Computed values

1. Pt₃Sb₂S₂ in I2₁3, No. 199: r²SCAN absorption cross section per particle volume (C_abs/V) for a small sphere immersed in water, 400 to 700 nm 19 μm²/μm³, absorption cross section per particle volume (C_abs/V) for a small sphere immersed in water, 700 to 1350 nm 5.2 μm²/μm³
2. Y8Bi3SbTe4 in R-3m: r2SCAN+rVV10 plasma frequency 4.19 eV, RMS Fermi velocity 7.18 ×10⁵ m/s, product of electrical resistivity ρ and carrier mean free path λ 20.8 ×10⁻¹⁶ Ω m², smallest principal plasma frequency 4.15 eV, largest intraband plasma frequency 4.29 eV, electrical resistivity times electron mean free path (ρ·λ) for transport along the best axis 20.1 ×10⁻¹⁶ Ω m²
3. Ba₅GeBr₅ in C2/m, No. 12: r2SCAN+rVV10 Br 4p electron count per atom (filled states) 5.8, occupied Br 4p band centre relative to E_F -5.88 eV
4. Sc₄Ni₃Ga in R3̄m, No. 166: r²SCAN cell volume per atom 16.4 Å3/atom